Q: What does HSE06 hybrid DFT give for Hf$_{2}$SnO (Fdd2) (at 8 GPa)?
A: The density of states within about 0.2 eV of the Fermi level is 0.169 states/eV per atom.

Task: estimate the vdW-DF2 result for Cu$_{7}$Sn$_{3}$ (C2/m) (+3% uniaxial strain along [001], other dimensions held).
Answer: density of states within about 0.2 eV of the Fermi level 0.319 states/eV per atom

Q: What does vdW-DF3-opt1 give for Sc$_{5}$Ag$_{4}$In (P4/mmm) (+0.75% biaxial strain in the (001) plane)?
A: The density of states within about 0.2 eV of the Fermi level is 0.847 states/eV per atom, the energy relative to the unstrained cell is 0.619 meV/atom and the mean in-plane stress, positive in tension is 0.750 GPa.

Task: estimate the DFT-LDA result for zinc-blende iridium mononitride.
Answer: density of states within about 0.2 eV of the Fermi level 0.563 states/eV per atom and mean Fermi velocity 5.854 10⁵ m/s

Task: estimate the DFT-LDA result for NiPd$_{2}$Fe (P4/mmm) (+2% biaxial strain in the (001) plane, other dimensions held).
Answer: density of states within about 0.2 eV of the Fermi level 0.888 states/eV per atom, mean Fermi velocity 2.661 10⁵ m/s, spin polarisation near the Fermi level -65.40 %, largest spin moment on one atom 3.055 μB, magnetocrystalline anisotropy (positive for an easy axis) -0.055 meV/atom and magnetocrystalline anisotropy per volume (positive for an easy axis) -0.650 MJ/m³

Task: estimate the HSE06 hybrid DFT result for EuCo4P3 (P4/mmm).
Answer: density of states within about 0.2 eV of the Fermi level 0.262 states/eV per atom, spin polarisation near the Fermi level 5.13 % and largest spin moment on one atom 6.854 μB

Q: What does r2SCAN meta-GGA give for Co$_{2}$AgRu$_{4}$ (Imm2)?
A: The density of states within about 0.2 eV of the Fermi level is 0.952 states/eV per atom, the spin polarisation near the Fermi level is -20.62 % and the largest spin moment on one atom is 1.906 μB.

Task: estimate the vdW-DF3-opt1 result for BiSbP$_{2}$Te$_{6}$ (Cm) (-1.5% biaxial strain in the (100) plane).
Answer: density of states within about 0.2 eV of the Fermi level 0.069 states/eV per atom, energy relative to the unstrained cell 3.041 meV/atom and mean in-plane stress, positive in tension -1.060 GPa